Task: estimate the r2SCAN+rVV10//rev-vdW-DF2 result for the reaction HCOOH* → HCO* + OH* on Ru(10-15) precovered with 5.9 C2H5 per nm² (1.35 nm² cell) (remark: the same calculation in rev-vdW-DF2 missed its lab check on clean surfaces' barriers; the layer has a lower arrangement that the search missed; the barrier may be too high, as the path starts above the reactants' lowest state; the layer rearranges into a higher form than its reference, and a lower one may exist; the search may have missed a lower arrangement of the layer; any barrier to entering the layer is left out).
Answer: TS energy vs. gas-phase reactant -0.01 eV

Task: estimate the RPBE//rev-vdW-DF2 result for H elimination from Mo((CH3)3CN)2(N(CH3)2)2* to Mo(CH3C(CH2)(CH3)N)((CH3)3CN)(N(CH3)2)2* + H* on the Mo(110) slab precovered by 9.1 CO species per nm² (1.75 nm² cell) (remark: the barrier may be far too high, as the path may not begin at the reactant's lowest pose).
Answer: TS energy vs. gas-phase reactant 3.29 eV